Computed values

B3LYP-D4/C-PCM with no outer waters run on aqueous [Cr(NH2OH)(OH)(H2O)4]²⁺ ion, octahedral, quartet, ligand bound by 1 O on N, protonated at amine N; ligand, in any protonation state: hydroxylamine finished: bond length from Cr to the ligand's O on N = 1.936 Å, bond distance between chromium and the hydroxyl oxygen = 1.877 Å, distance from Cr to the nearest coordinated water oxygen = 2.034 Å, longest Cr–O(aqua) distance = 2.073 Å